DFT results

PBE gives CoNiSi in F-43m an electronic DOS g(EF) of 1.799 states/eV per atom, an avg. Fermi velocity vF of 1.639 10⁵ m/s, a spin polarisation near the Fermi level of -68.99 % and a largest local spin magnetic moment μ_spin of 1.246 μB.

PBE predicts that TlGaNP in R3m (at 3 GPa) has an electronic DOS g(EF) of 0.384 states/eV per atom.

PBE gives Ti3Zn in Pm-3m an electronic DOS g(EF) of 0.970 states/eV per atom, an avg. Fermi velocity vF of 1.977 10⁵ m/s, a Voigt–Reuss–Hill shear modulus of 52.80 GPa, a Hill Young's modulus EH of 136.5 GPa, a C11 of 166.6 GPa and a C12 of 81.02 GPa.

PBEsol predicts that BaSrTa2O6 in P4/mmm (-0.8% uniaxial strain along [100]) (remark: doubtful: the k-mesh, or the interpolation on it, may be too coarse) has an electronic DOS g(EF) of 0.242 states/eV per atom.

r2SCAN gives NiS in Fm-3m (+0.5% biaxial strain in the (001) plane) an electronic DOS g(EF) of 0.625 states/eV per atom, an avg. Fermi velocity vF of 7.118 10⁵ m/s, an energy relative to the unstrained structure of 0.514 meV/atom and an average in-plane normal stress (+ tensile, − compressive) of 1.543 GPa.

rev-vdW-DF2 gives WPI in P-6m2 an electronic DOS g(EF) of 0.533 states/eV per atom.

RPBE gives NbW in Cmmm an electronic DOS g(EF) of 0.659 states/eV per atom and an avg. Fermi velocity vF of 7.191 10⁵ m/s.

revPBE gives Y6GaC2Pb in P4/mmm an electronic DOS g(EF) of 0.316 states/eV per atom.

PBE+D3(BJ) predicts that InAs in P63/mmc (at 4 GPa) has an electronic DOS g(EF) of 0.372 states/eV per atom and an avg. Fermi velocity vF of 8.038 10⁵ m/s.

WC predicts that RuWO5 in Amm2 (-1.5% biaxial strain in the (100) plane) has an electronic DOS g(EF) of 0.259 states/eV per atom.

LDA gives LaCo2As2 in I4/mmm (+3% biaxial strain in the (001) plane, other dimensions held) an electronic DOS g(EF) of 0.652 states/eV per atom, a spin polarisation near the Fermi level of -13.14 %, a largest local spin magnetic moment μ_spin of 0.754 μB and an average in-plane normal stress (+ tensile, − compressive) of 8.340 GPa.

LDA predicts that 1T-NbTe2 in P-3m1 has an electronic DOS g(EF) of 0.639 states/eV per atom and an avg. Fermi velocity vF of 4.697 10⁵ m/s.

PBEsol predicts that Ta2NbN3 in P-62m (at 4 GPa) has an electronic DOS g(EF) of 0.122 states/eV per atom.

PBEsol predicts that TaVC2 in P-6m2 (at 3 GPa) has an electronic DOS g(EF) of 0.402 states/eV per atom and an avg. Fermi velocity vF of 4.565 10⁵ m/s.

SCAN predicts that Ge3Sn3Si2 in Cm (at 3 GPa) has an electronic DOS g(EF) of 0.017 states/eV per atom.

r2SCAN predicts that ScNbC2 in R-3m has an electronic DOS g(EF) of 0.135 states/eV per atom.